Calculated properties

| Formula | Space group | Case | Method | Remark | Result |
|---|---|---|---|---|---|
| Ti3La4O12 | R-3, no. 148 | -3% biaxial strain in the (11-20) plane, other dimensions held | r2SCAN | doubtful: two programs disagree under PBEsol | strain energy Es 29.63 meV atom⁻¹ |
| Ag3Ni2Y3 | P-62m, no. 189 | +1% biaxial strain in the (0001) plane | r2SCAN | - | strain energy Es 1.777 meV atom⁻¹; ⟨σ∥⟩ (tension positive) 1.197 GPa |
| CeRu2CP | Cmcm | +1.5% biaxial strain in the (001) plane | PBEsol | - | strain energy Es 6.927 meV atom⁻¹; ⟨σ∥⟩ (tension positive) 5.065 GPa |
| NiPtCo2 | P4/mmm, no. 123 | -1.6% biaxial strain in the (001) plane | EAM (force field) | - | strain energy Es 3.087 meV atom⁻¹; ⟨σ∥⟩ (tension positive) -2.770 GPa |
| ZrCr4Se8 | P-3m1, no. 164 | +0.75% biaxial strain in the (0001) plane | SevenNet-0 (machine-learned potential) | - | strain energy Es 0.781 meV atom⁻¹; ⟨σ∥⟩ (tension positive) 0.768 GPa |
| Zr6Ag7F31 | R-3, no. 148 | +1% uniaxial strain along [11-20] | PET-OMat-S (machine-learned potential) | - | strain energy Es 0.294 meV atom⁻¹; stress along the uniaxial loading direction (positive for tension) 0.726 GPa |
| half-Heusler BiNiY | - | +2% biaxial strain in the (001) plane | r2SCAN | - | strain energy Es 10.47 meV atom⁻¹; ⟨σ∥⟩ (tension positive) 3.699 GPa |
| Cd3BeS4 | I-42m, no. 121 | +1% uniaxial strain along [110] | PET-OMAD-S (machine-learned potential) | - | strain energy Es 0.457 meV atom⁻¹; stress along the uniaxial loading direction (positive for tension) 0.688 GPa |
| PbRuLaSi | P21/m, no. 11 | +1% uniaxial strain along [010] | PET-OMat-S (machine-learned potential) | - | strain energy Es 0.803 meV atom⁻¹; stress along the uniaxial loading direction (positive for tension) 1.096 GPa |
| CdI2-type HfSe2 | - | -1.5% uniaxial strain along [0001] | MACE-MPA-0+D3(BJ) (machine-learned potential) | - | strain energy Es 0.763 meV atom⁻¹; stress along the uniaxial loading direction (positive for tension) -0.766 GPa |
| Ti4Mn3Ru | Pmmm | -0.8% biaxial strain in the (001) plane | PET-OMat-S (machine-learned potential) | - | strain energy Es 1.413 meV atom⁻¹; ⟨σ∥⟩ (tension positive) -2.094 GPa |
| Hf2Mg2SbAs | Cmcm, no. 63 | +0.5% biaxial strain in the (001) plane | PET-OMat-S (machine-learned potential) | - | strain energy Es 0.506 meV atom⁻¹; ⟨σ∥⟩ (tension positive) 0.741 GPa |
| Mo3Nb2Ta | P2/m, no. 10 | -1% biaxial strain in the (001) plane | PET-MAD-S 1.6 (machine-learned potential) | - | strain energy Es 2.207 meV atom⁻¹; ⟨σ∥⟩ (tension positive) -2.099 GPa |
| Ni5Co | P2/m, no. 10 | +0.5% biaxial strain in the (100) plane | MEAM (force field) | - | strain energy Es 0.609 meV atom⁻¹; ⟨σ∥⟩ (tension positive) 1.775 GPa |
| WMoO6 | P4mm, no. 99 | -3% biaxial strain in the (001) plane, other dimensions held | r2SCAN | - | strain energy Es 41.50 meV atom⁻¹; ⟨σ∥⟩ (tension positive) -16.02 GPa |
| BiZnMgSbN4 | Pc, no. 7 | +2% biaxial strain in the (001) plane | PET-OMat-S (machine-learned potential) | - | strain energy Es 2.019 meV atom⁻¹; ⟨σ∥⟩ (tension positive) 1.125 GPa |
| AlAu6La2 | P-3m1, no. 164 | +1.6% uniaxial strain along [0001], other dimensions held | r2SCAN | doubtful | strain energy Es 2.465 meV atom⁻¹ |
| Sc5HfN6 | C2/m | -0.5% uniaxial strain along [100] | PET-OMAD-S (machine-learned potential) | - | strain energy Es 0.345 meV atom⁻¹; stress along the uniaxial loading direction (positive for tension) -1.984 GPa |
| PbLa2I2 | R-3m, no. 166 | +1% biaxial strain in the (001) plane | PET-OMat-S+D3(BJ) (machine-learned potential) | - | strain energy Es 0.886 meV atom⁻¹; ⟨σ∥⟩ (tension positive) 0.361 GPa |
| Nb2CaS6 | C2/m, no. 12 | -1% uniaxial strain along [100] | r2SCAN | - | strain energy Es 0.401 meV atom⁻¹; stress along the uniaxial loading direction (positive for tension) -0.453 GPa |
| C10H8Br2F2Sb2Pt | P-1, no. 2 | +2% biaxial strain in the (100) plane, other dimensions held | rVV10 | - | strain energy Es 1.462 meV atom⁻¹; ⟨σ∥⟩ (tension positive) 0.746 GPa |
| AuPd2Pt | P4/mmm, no. 123 | +3% biaxial strain in the (001) plane | r2SCAN+SOC | doubtful | strain energy Es 10.36 meV atom⁻¹ |
| FeCuBr2I2 | P1, no. 1 | -1% biaxial strain in the (010) plane | PET-OMat-S (machine-learned potential) | - | strain energy Es 0.396 meV atom⁻¹; ⟨σ∥⟩ (tension positive) -0.171 GPa |
| ZnTiSc2N | P4/mmm, no. 123 | -4.5% uniaxial strain along [001], other dimensions held | PET-OMat-S (machine-learned potential) | - | strain energy Es 28.11 meV atom⁻¹; stress along the uniaxial loading direction (positive for tension) -13.15 GPa |